Calculated properties

formula, symmetry, functional, remark, result
Pd15P2, "R-3, #148", RPBE//rev-vdW-DF2, not checked against measurements; counts from a falsely ferromagnetic state of an element, heat of formation (from solid Pd and black phosphorus) -0.26 eV atom⁻¹
SiF(a) → F(a) + Si(a) dissociation step on the Ru(0001) facet, -, rev-vdW-DF2, -, "length of the breaking F-Si bond in the transition state 2.56 Å; imaginary frequency of the transition state (magnitude, rigid slab) 159 1/cm; net Bader charge on the adsorbate in the activated complex -0.07 e; ΔE_ZPE‡ for the forward reaction -0.04 eV"